DFT results

In2HfBr6 (space group Fm-3m) by HSE06 with spin-orbit coupling -> HSE06 direct–fundamental gap difference including SOC 0.13 eV, decrease in the HSE06 bandgap on including SOC 0.08 eV
Be4TeSe3 (space group Pmm2) by HSE06 with spin-orbit coupling -> HSE06 direct–fundamental gap difference including SOC 0.00 eV, decrease in the HSE06 bandgap on including SOC 0.09 eV
Sr4Bi2O (space group P21/c) by HSE06 with spin-orbit coupling -> HSE06 direct–fundamental gap difference including SOC 0.00 eV, decrease in the HSE06 bandgap on including SOC 0.44 eV
Cu2GaBTe4 (space group I-4) by HSE06 with spin-orbit coupling -> HSE06 direct–fundamental gap difference including SOC 0.36 eV, decrease in the HSE06 bandgap on including SOC 0.23 eV
BeAl2C2 (space group P-4m2) by HSE06 with spin-orbit coupling -> HSE06 direct–fundamental gap difference including SOC 0.20 eV, decrease in the HSE06 bandgap on including SOC 0.01 eV
KSnSbO3 (space group P213) by HSE06 with spin-orbit coupling -> HSE06 direct–fundamental gap difference including SOC 0.01 eV, decrease in the HSE06 bandgap on including SOC 0.16 eV
bismuth sulphide (space group R-3m) by HSE06 with spin-orbit coupling -> HSE06 direct–fundamental gap difference including SOC 0.00 eV, decrease in the HSE06 bandgap on including SOC 0.64 eV
cuprite (red copper oxide) by HSE06 with spin-orbit coupling -> HSE06 direct–fundamental gap difference including SOC 0.00 eV, decrease in the HSE06 bandgap on including SOC 0.11 eV